First-principles data

Crystal & Symmetry & System & Theory & Bader charge on Na at the saddle point [e] & Magnetic moment of Na at the transition state [Bohr magnetons] & V_rel (saddle point) [Å3] & Minimum Na-N distance at the transition state [angstrom] \\
\hline
Ta2N & P-31m, no. 162 & Na diffusion by exchange with a vacancy, on the Ta sublattice, in a pair with one Ta vacancy & r²SCAN & 0.78 & 0 & 1.0 & 2.23 \\